Computed values

## Hf$_{3}$Co$_{4}$Ge$_{2}$Si$_{2}$ (No. 71)
DFT (r2SCAN) results
average QTAIM atomic volume of Hf: 13.2 Å³
average QTAIM atomic volume of Co: 12.8 Å³
average QTAIM atomic volume of Ge: 18.8 Å³
average QTAIM atomic volume of Si: 13.5 Å³

## CaNiIn6 (P4/mmm)
DFT (r2SCAN) results
reflectivity at 450 nm: 69 %
reflectivity at 550 nm: 67 %
reflectivity at 633 nm: 63 %
reflectivity at 650 nm: 62 %

## Na$_{3}$Li$_{3}$Fe$_{2}$(CO$_{3}$)$_{2}$(PO$_{4}$)$_{2}$ (No. 1)
r2SCAN+U results
magnetic moment: 0.00 μB/atom

## ZrSe$_{2}$Br$_{2}$ (No. 2)
r2SCAN+rVV10 results
formation energy per atom: -1.30 eV/atom